First-principles data

Formula & Space group & Case & Functional & Remark & Work function φ [eV] \\
\hline
RhSbSe4 & - & I substituting for Se (next to 1 Rh and 2 Sb) in a sheet, 1 in 24 & HSE06 & - & 5.15 \\
MgIrP (010) & P2$_{1}$/c & film 10.3 angstroms in thickness & r2SCAN+SOC & - & 4.42 \\
HfGeTe & - & (100) thin film, thickness: approx. 10 Å & HSE06 & - & 4.48 \\
LaNiAgSi$_{2}$ (100) & P4/nmm & film 6.3 angstroms in thickness & r2SCAN+rVV10 & - & 3.94 \\
MoNiB$_{2}$ (001) & Pnma & film 8.9 angstroms in thickness & LDA & - & 4.90 \\
SrLa4Te5 & I4/mmm & (100) surface, 4.5 Å film & HSE06 & - & 2.61 \\
AgZnTe$_{2}$ & - & (110) thin film, thickness: approx. 9 Å & HSE06 & - & 5.61 \\
Ta2BSe2 & R-3m & sheet, 2 layers & LDA & - & 5.41 \\
Sr$_{4}$ZnIn$_{3}$ (110) & P4/mmm & film 13.9 angstroms in thickness & HSE06 & - & 2.97 \\
NbCo$_{2}$B$_{2}$ (010) & Cmc2$_{1}$ & film 19.0 angstroms in thickness & r2SCAN & - & 4.41 \\
YbZnSn & - & (11-20) thin film, thickness ≈ 9 Å, In substituted for the outermost Sn & PBEsol & - & 3.97 \\
HfZrCoNi (110) & Amm2 & film 6.3 angstroms in thickness & r2SCAN & - & 4.04 \\
ZrCu$_{2}$Zn (110) & Fm-3m & film 6.5 angstroms in thickness & HSE12s & - & 3.97 \\
FePt$_{3}$Ga (100) & C2/c & film 8.7 angstroms in thickness & r2SCAN & - & 5.03 \\
Pt$_{2}$Pd$_{4}$In (100) & C2/m & film 8.6 angstroms in thickness & HSE06 & - & 4.91 \\
Sc$_{4}$SiSe$_{3}$ (100) & I4/mmm & film 10.8 angstroms in thickness & HSE06 & doubtful & 3.10 \\
LaPd$_{2}$GeSb (110) & P4/nmm & film 4.5 angstroms in thickness & r2SCAN+SOC & - & 4.22 \\
RbO2 & C2/c & (010) surface, 9.0 Å film & PBEsol & - & 3.65 \\
Hf6CuTe2 & P-62m & (10-10) surface, 13.0 Å film & r2SCAN+D3(BJ)-ATM & - & 3.73 \\
Hf$_{2}$CoAu (001) & P2$_{1}$/m & film 12.2 angstroms in thickness & r2SCAN & - & 3.14 \\
K$_{2}$AlF$_{6}$ (10-10) & P-3m1 & film 9.7 angstroms in thickness & PBEsol & - & 7.42 \\
SrNi$_{2}$Ge (11-20) & R-3m & film 6.1 angstroms in thickness & HISS & - & 3.12 \\
HfCrS$_{2}$Te$_{2}$ & P2/m & two-dimensional structure, 2L & PBEsol & - & 5.31 \\
VCoNi$_{2}$Si$_{5}$ (010) & Imm2 & film 5.7 angstroms in thickness & r2SCAN & - & 4.84 \\